Simulation summary

Calculations on InN in #216 with DFT (PBE) yield a shear modulus (Hill average) of 52.10 GPa, a Young's modulus (Hill average) of 136.7 GPa, an energy relative to the wurtzite structure of 9.71 meV/atom, a Poisson's ratio (Hill average) of 0.312, a Vickers hardness (empirical estimate) of 7.868 GPa and a longitudinal speed of sound in a polycrystal of 5.357 km/s. In experiments on InN (P63mc), the Vickers hardness is 11.2 GPa.

With DFT (PBEsol), we obtain for LiAlS₂ in #156 an elastic constant C33 of 58.01 GPa and an elastic constant C44 of 11.93 GPa.

Calculations on Ga₂TeSe in #69 with DFT (PBE) yield an energy of formation of -0.33 eV/atom.

Calculations on W₈CoPtSi₂ in #89 with revPBE yield a density of states within about 0.4 eV of the Fermi level of 0.516 states/eV per atom.

With DFT (PBEsol), we obtain for an isolated sheet of AgNbCl₆ (cell parameters taken from NaNbCl₆) a computed band gap of 1.47 eV.

With PET-OMAD-S (machine-learned potential), we obtain for In₅AsSb₄ in #160 a volume of 33.3 Å³/atom.

With DFT-LDA, we obtain for CdSiN₂ in #160 (+0.5% isotropic strain within the (0001) plane) a computed band gap of 0.00 eV.

Calculations on ScInN₂ in #166 (-2% isotropic strain within the (0001) plane) with DFT (PBEsol) (remark: without LO-TO splitting) yield a top optical phonon of 605 cm-1.

With DFT (PBEsol), we obtain for AlGaHfMoO₈ in #8 (+1.2% isotropic strain within the (010) plane) (remark: doubtful) a mean electron mass of 2.13 m_e.

Calculations on an isolated sheet of SnSSe with r2SCAN meta-GGA (remark: doubtful: it includes the strain energy of another functional's geometry) yield an energy of formation of -0.15 eV/atom.

Calculations on Ta₃NbC₄ in #221 (+0.8% isotropic strain within the (001) plane) with SevenNet-l3i5 (machine-learned potential) yield an energy relative to the unstrained cell of 3.218 meV/atom and a mean in-plane stress, positive in tension of 5.625 GPa.

With PET-OMat-S (machine-learned potential), we obtain for MoRuSi in #216 (remark: without LO-TO splitting) a top optical phonon of 305 cm-1.